{"compound": "rhenium solute at the Σ11[1-10](113) symmetrical tilt grain boundary in face-centered cubic copper", "system": "1 solute atom per 0.85 nm²", "method": "r²SCAN", "remark": "not checked against measurements", "free surface segregation energy E_seg (bulk Cu substitutional reference, most stable site on either fracture surface, exothermic negative) [eV]": -0.14}